Within DFT (r2SCAN), Na6OsO6(O2) in P-1 is found to have a magnetic moment of 0.0 Bohr magnetons per atom.
Within r2SCAN+U, Ti2O2F3 in Cc is found to have a magnetic moment of 0.1 Bohr magnetons per atom.
Ba6PtS in R-3 was studied in DFT (r2SCAN), where its magnetic moment equals 0.0 Bohr magnetons per atom.
Rb2AmO3 in C2/m was studied in DFT (r2SCAN), where its magnetic moment equals 0.8 Bohr magnetons per atom.
CePaN2Se in Cm was studied in DFT (r2SCAN), where its magnetic moment equals 0.2 Bohr magnetons per atom.
Within DFT (r2SCAN), CsPbTa6Cl18 in P-31c is found to have a magnetic moment of 0.0 Bohr magnetons per atom.
Ba2AgP3 in Fmmm was studied in r2SCAN+rVV10, where its magnetic moment equals 0.0 Bohr magnetons per atom.
Y4Ga3Sn in Imm2 was studied in DFT (r2SCAN), where its magnetic moment equals 0.0 Bohr magnetons per atom.
C12H36Br2P4Tc in I-42m was studied in r2SCAN+rVV10, where its magnetic moment equals 0.0 Bohr magnetons per atom.
Within optB88-vdW, alpha-Li2IrO3 in C2/m is found to have a magnetic moment of 0.0 Bohr magnetons per atom.
Ba3Ni in Cmcm was studied in r2SCAN+rVV10, where its magnetic moment equals 0.0 Bohr magnetons per atom.
Ca2La3Sn3 in P63/mcm was studied in DFT (r2SCAN), where its magnetic moment equals 0.0 Bohr magnetons per atom.
Cs2LiNpCl6 in Fm-3m was studied in r2SCAN+rVV10, where its magnetic moment equals 0.4 Bohr magnetons per atom.
Within BLYP, ZrCl3 in P63/mcm (remark: it relaxed far from the starting structure) is found to have a magnetic moment of 0.0 Bohr magnetons per atom.
Ni2TiSn in Fm-3m was studied in MS2, where its magnetic moment equals 0.0 Bohr magnetons per atom.
Ni2Mo3O8 in P63mc was studied in DFT (r2SCAN) (remark: in its own antiferromagnetic order), where its magnetic moment equals 0.0 Bohr magnetons per atom.
Within r2SCAN+rVV10, La6As2N in P21/c is found to have a magnetic moment of 0.0 Bohr magnetons per atom.
Within DFT (r2SCAN), La12MgSi5 in Immm is found to have a magnetic moment of 0.0 Bohr magnetons per atom.
Within HSE06+D3, hcp Y in P63/mmc is found to have a magnetic moment of 0.7 Bohr magnetons per atom.
Within r2SCAN+rVV10, Sr6PdP2N in P21/c is found to have a magnetic moment of 0.0 Bohr magnetons per atom.
Sr2CoGa6 in C2/m was studied in DFT (r2SCAN), where its magnetic moment equals 0.0 Bohr magnetons per atom.
Within DFT (r2SCAN), La3NiPd in C2/m is found to have a magnetic moment of 0.0 Bohr magnetons per atom.
Within r2SCAN+rVV10, Ba3PtN in P21/m is found to have a magnetic moment of 0.0 Bohr magnetons per atom.
Within DFT (r2SCAN), Ti12NiIn3 in P4/mmm is found to have a magnetic moment of 1.0 Bohr magnetons per atom.